Task: estimate the r²SCAN result for the 121Sb Mössbauer parameters of O6RuSbSn (#102).
Answer: Sb isomer shift δ (vs. InSb) 6.82 mm/s, quadrupolar coupling constant at the Sb nucleus -2.23 mm/s, antimony electric field gradient (Vzz) 5.08 ×10²¹ V/m² and EFG asymmetry parameter η at the Sb site 0.53

Task: estimate the r²SCAN result for the 121Sb Mössbauer spectrum of MgTiPd2Sb2 (I-42d).
Answer: Sb isomer shift δ (vs. InSb) 1.92 mm/s, quadrupolar coupling constant at the Sb nucleus 1.70 mm/s, antimony electric field gradient (Vzz) -3.88 ×10²¹ V/m² and EFG asymmetry parameter η at the Sb site 0.57

Task: estimate the r²SCAN result for the 121Sb Mössbauer parameters of iridium indium antimonide (IrInSb) (#216).
Answer: Sb isomer shift δ (vs. InSb) 0.39 mm/s and quadrupolar coupling constant at the Sb nucleus 0.00 mm/s

Q: What does r²SCAN give for the 121Sb Mössbauer parameters of Au5Ge2Sb2 (#12)?
A: The Sb isomer shift δ (vs. InSb) is -1.81 mm/s, the quadrupolar coupling constant at the Sb nucleus is -3.82 mm/s, the antimony electric field gradient (Vzz) is 8.71 ×10²¹ V/m² and the EFG asymmetry parameter η at the Sb site is 0.48.

Task: estimate the r²SCAN result for the 121Sb Mössbauer parameters of palladium tin antimonide (Pd6SnSb2) (#189).
Answer: Sb isomer shift δ (vs. InSb) 0.44 mm/s, quadrupolar coupling constant at the Sb nucleus -7.59 mm/s, antimony electric field gradient (Vzz) 17.3 ×10²¹ V/m² and EFG asymmetry parameter η at the Sb site 0.00

Task: estimate the r²SCAN result for the 121Sb Mössbauer parameters of palladium indium antimonide (Pd6In2Sb) (#189).
Answer: Sb isomer shift δ (vs. InSb) 1.43 mm/s, quadrupolar coupling constant at the Sb nucleus -4.92 mm/s, antimony electric field gradient (Vzz) 11.2 ×10²¹ V/m² and EFG asymmetry parameter η at the Sb site 0.00

Q: What does r²SCAN give for the 121Sb Mössbauer parameters of Sb3SeTi5 (#193)?
A: The Sb isomer shift δ (vs. InSb) is 1.70 mm/s, the quadrupolar coupling constant at the Sb nucleus is -7.06 mm/s, the antimony electric field gradient (Vzz) is 16.1 ×10²¹ V/m² and the EFG asymmetry parameter η at the Sb site is 0.07.

Q: What does r2SCAN+rVV10 give for the 121Sb Mössbauer spectrum of MgInSb (Pnma)?
A: The Sb isomer shift δ (vs. InSb) is 0.72 mm/s, the quadrupolar coupling constant at the Sb nucleus is 4.28 mm/s, the antimony electric field gradient (Vzz) is -9.77 ×10²¹ V/m² and the EFG asymmetry parameter η at the Sb site is 0.68.

Task: estimate the r2SCAN+rVV10 result for the 121Sb Mössbauer parameters of SbSeV (#12).
Answer: Sb isomer shift δ (vs. InSb) -1.81 mm/s, quadrupolar coupling constant at the Sb nucleus 15.65 mm/s, antimony electric field gradient (Vzz) -35.7 ×10²¹ V/m² and EFG asymmetry parameter η at the Sb site 0.12

Q: What does r²SCAN give for the 121Sb Mössbauer parameters of Ge2Pd7Sb (#139)?
A: The Sb isomer shift δ (vs. InSb) is 0.99 mm/s, the quadrupolar coupling constant at the Sb nucleus is -0.27 mm/s, the antimony electric field gradient (Vzz) is 0.62 ×10²¹ V/m² and the EFG asymmetry parameter η at the Sb site is 0.00.

Q: What does r²SCAN give for the 121Sb Mössbauer parameters of scandium magnesium antimonide (Sc6Mg5Sb) (#65)?
A: The Sb isomer shift δ (vs. InSb) is 1.37 mm/s, the quadrupolar coupling constant at the Sb nucleus is 0.82 mm/s, the antimony electric field gradient (Vzz) is -1.87 ×10²¹ V/m² and the EFG asymmetry parameter η at the Sb site is 0.92.

Task: estimate the r²SCAN result for the 121Sb Mössbauer spectrum of Ca2EuSbO6 (Pc).
Answer: Sb isomer shift δ (vs. InSb) 8.23 mm/s, quadrupolar coupling constant at the Sb nucleus 1.09 mm/s, antimony electric field gradient (Vzz) -2.49 ×10²¹ V/m² and EFG asymmetry parameter η at the Sb site 0.77

Task: estimate the r²SCAN result for the 121Sb Mössbauer parameters of cobalt antimonide (CoSb2) (#58).
Answer: Sb isomer shift δ (vs. InSb) -0.36 mm/s, quadrupolar coupling constant at the Sb nucleus 8.77 mm/s, antimony electric field gradient (Vzz) -20.0 ×10²¹ V/m² and EFG asymmetry parameter η at the Sb site 0.33

Q: What does r²SCAN give for the 121Sb Mössbauer parameters of HSbSrZn (#129)?
A: The Sb isomer shift δ (vs. InSb) is 0.90 mm/s, the quadrupolar coupling constant at the Sb nucleus is -0.42 mm/s, the antimony electric field gradient (Vzz) is 0.97 ×10²¹ V/m² and the EFG asymmetry parameter η at the Sb site is 0.00.

Task: estimate the r2SCAN+rVV10 result for the 121Sb Mössbauer spectrum of InSbS2 (R-3m).
Answer: Sb isomer shift δ (vs. InSb) -5.78 mm/s, quadrupolar coupling constant at the Sb nucleus -11.56 mm/s, antimony electric field gradient (Vzz) 26.4 ×10²¹ V/m² and EFG asymmetry parameter η at the Sb site 0.00

Task: estimate the r²SCAN result for the 121Sb Mössbauer spectrum of Y2CuSb (Amm2).
Answer: Sb isomer shift δ (vs. InSb) 1.91 mm/s, quadrupolar coupling constant at the Sb nucleus 3.33 mm/s, antimony electric field gradient (Vzz) -7.59 ×10²¹ V/m² and EFG asymmetry parameter η at the Sb site 0.34

Task: estimate the r²SCAN result for the 121Sb Mössbauer parameters of CuO6SbSc2 (#146).
Answer: Sb isomer shift δ (vs. InSb) 7.53 mm/s, quadrupolar coupling constant at the Sb nucleus -1.09 mm/s, antimony electric field gradient (Vzz) 2.48 ×10²¹ V/m² and EFG asymmetry parameter η at the Sb site 0.00

Task: estimate the r2SCAN+rVV10 result for the 121Sb Mössbauer parameters of lanthanum gold antimonide (La2AuSb) (#63).
Answer: Sb isomer shift δ (vs. InSb) 0.96 mm/s, quadrupolar coupling constant at the Sb nucleus -0.56 mm/s, antimony electric field gradient (Vzz) 1.27 ×10²¹ V/m² and EFG asymmetry parameter η at the Sb site 0.47

Q: What does r2SCAN+rVV10 give for the 121Sb Mössbauer parameters of AgSbTe2 (#166)?
A: The Sb isomer shift δ (vs. InSb) is -5.98 mm/s, the quadrupolar coupling constant at the Sb nucleus is 0.07 mm/s, the antimony electric field gradient (Vzz) is -0.152 ×10²¹ V/m² and the EFG asymmetry parameter η at the Sb site is 0.00.

Task: estimate the r2SCAN+rVV10 result for the 121Sb Mössbauer spectrum of TaSb3S8 (R-3m).
Answer: Sb isomer shift δ (vs. InSb) -4.17 mm/s, quadrupolar coupling constant at the Sb nucleus 1.42 mm/s, antimony electric field gradient (Vzz) -3.25 ×10²¹ V/m² and EFG asymmetry parameter η at the Sb site 0.48

Q: What does r2SCAN+rVV10 give for the 121Sb Mössbauer spectrum of Ho5NiSb2 (Pnma)?
A: The Sb isomer shift δ (vs. InSb) is 1.82 mm/s, the quadrupolar coupling constant at the Sb nucleus is 2.44 mm/s, the antimony electric field gradient (Vzz) is -5.57 ×10²¹ V/m² and the EFG asymmetry parameter η at the Sb site is 0.74.

Task: estimate the r2SCAN+rVV10 result for the 121Sb Mössbauer parameters of gallium bismuth antimonide (Ga2BiSb) (#122).
Answer: Sb isomer shift δ (vs. InSb) 0.52 mm/s, quadrupolar coupling constant at the Sb nucleus -0.07 mm/s, antimony electric field gradient (Vzz) 0.159 ×10²¹ V/m² and EFG asymmetry parameter η at the Sb site 0.00

Q: What does r²SCAN give for the 121Sb Mössbauer spectrum of Ti6Sb2N (P-3m1)?
A: The Sb isomer shift δ (vs. InSb) is 2.87 mm/s, the quadrupolar coupling constant at the Sb nucleus is -0.27 mm/s, the antimony electric field gradient (Vzz) is 0.61 ×10²¹ V/m² and the EFG asymmetry parameter η at the Sb site is 0.00.

Task: estimate the r²SCAN result for the 121Sb Mössbauer parameters of O6Pb2SbY (#15).
Answer: Sb isomer shift δ (vs. InSb) 8.29 mm/s, quadrupolar coupling constant at the Sb nucleus -1.52 mm/s, antimony electric field gradient (Vzz) 3.48 ×10²¹ V/m² and EFG asymmetry parameter η at the Sb site 0.27

Task: estimate the r²SCAN result for the 121Sb Mössbauer parameters of platinum aluminum antimonide (Pt12Al3Sb) (#123).
Answer: Sb isomer shift δ (vs. InSb) 0.27 mm/s, quadrupolar coupling constant at the Sb nucleus -2.81 mm/s, antimony electric field gradient (Vzz) 6.42 ×10²¹ V/m² and EFG asymmetry parameter η at the Sb site 0.00

Q: What does r²SCAN give for the 121Sb Mössbauer parameters of BaF22Sb2Xe5 (#69)?
A: The Sb isomer shift δ (vs. InSb) is 10.03 mm/s, the quadrupolar coupling constant at the Sb nucleus is -1.81 mm/s, the antimony electric field gradient (Vzz) is 4.13 ×10²¹ V/m² and the EFG asymmetry parameter η at the Sb site is 0.06.

Task: estimate the r²SCAN result for the 121Sb Mössbauer spectrum of Na4Ni3Sb2O10 (C2/m).
Answer: Sb isomer shift δ (vs. InSb) 6.94 mm/s, quadrupolar coupling constant at the Sb nucleus 4.47 mm/s, antimony electric field gradient (Vzz) -10.2 ×10²¹ V/m² and EFG asymmetry parameter η at the Sb site 0.21

Q: What does r²SCAN give for the 121Sb Mössbauer parameters of Ni2O6SbY (#146)?
A: The Sb isomer shift δ (vs. InSb) is 7.39 mm/s, the quadrupolar coupling constant at the Sb nucleus is -0.63 mm/s, the antimony electric field gradient (Vzz) is 1.45 ×10²¹ V/m² and the EFG asymmetry parameter η at the Sb site is 0.00.

Q: What does r²SCAN give for the 121Sb Mössbauer spectrum of RhPdPtSb (P4/nmm)?
A: The Sb isomer shift δ (vs. InSb) is 2.59 mm/s, the quadrupolar coupling constant at the Sb nucleus is 0.25 mm/s, the antimony electric field gradient (Vzz) is -0.58 ×10²¹ V/m² and the EFG asymmetry parameter η at the Sb site is 0.00.

Task: estimate the r²SCAN result for the 121Sb Mössbauer parameters of gold tin antimonide (Au4SnSb3) (#221).
Answer: Sb isomer shift δ (vs. InSb) -1.93 mm/s and quadrupolar coupling constant at the Sb nucleus 1.25 mm/s

Task: estimate the r²SCAN result for the 121Sb Mössbauer parameters of NaP2S6Sb (#14).
Answer: Sb isomer shift δ (vs. InSb) -7.36 mm/s, quadrupolar coupling constant at the Sb nucleus 4.93 mm/s, antimony electric field gradient (Vzz) -11.3 ×10²¹ V/m² and EFG asymmetry parameter η at the Sb site 0.08

Task: estimate the r²SCAN result for the 121Sb Mössbauer spectrum of Cu2NiSbS4 (I-42m).
Answer: Sb isomer shift δ (vs. InSb) -3.34 mm/s, quadrupolar coupling constant at the Sb nucleus 0.87 mm/s, antimony electric field gradient (Vzz) -1.98 ×10²¹ V/m² and EFG asymmetry parameter η at the Sb site 0.12